## Mn at the Σ3 (112)[1-10] symmetric tilt grain boundary in fcc Ir, substituting for Ir, 2.76 solute atoms per nm²
r2SCAN + Landauer transport results
remark: this method missed its lab check on pure metals' clean boundaries; what a magnetic solute adds depends strongly on the functional; may not be converged
spin-up specific resistance: 1.37 fΩ m²
spin-down resistance-area product: 1.47 fΩ m²

## Co at the Σ9 (114)[1-10] symmetric tilt grain boundary in fcc Rh, substituting for Rh, 0.82 solute atoms per nm²
PBEsol + Landauer transport results
remark: the same calculation in r2SCAN missed its lab check on pure metals' clean boundaries; what a magnetic solute adds depends strongly on the functional; may not be converged
spin-up specific resistance: 0.872 fΩ m²
spin-down resistance-area product: 0.853 fΩ m²

## Ti solute at the Σ17(410)[001] STGB in fcc Cu, substitutional at Cu site, 1.26 solute atoms/nm²
PBEsol + Landauer transport results
remark: the same calculation in r2SCAN missed its lab check on pure metals' clean boundaries; what a magnetic solute adds depends strongly on the functional; the functionals differ on the solute's moment; may not be converged; its magnetic state is unsure
spin-up specific resistance: 0.587 fΩ m²
spin-down resistance-area product: 0.587 fΩ m²

## Mn at the grain boundary of a Σ7 (321)[-111] symmetric tilt bicrystal of bcc Mo, substitutional at Mo site, 1.08 solute atoms/nm²
PBEsol + Landauer transport results
remark: the same calculation in r2SCAN missed its lab check on pure metals' clean boundaries; the functionals differ widely on the added resistance; what a magnetic solute adds depends strongly on the functional; the functionals differ on the solute's moment; may not be converged
spin-up specific resistance: 1.53 fΩ m²
spin-down resistance-area product: 1.50 fΩ m²